Calculated properties

Calculations on the reaction Ru(C2H5)Cp(CO)2* → Ru(C2H5)Cp(CO)* + CO* on Ru(10-15) precovered with 8.9 CO per nm² (1.69 nm² of surface per periodic cell) with harmonic transition-state theory on RPBE//rev-vdW-DF2 (remark: any barrier to entering the layer is left out; may be too fast, as any rise to the separated fragments isn't counted) yield a log10(sr) at 300 °C, with sr the reactive sticking coefficient without blocking by the layer of -29.8.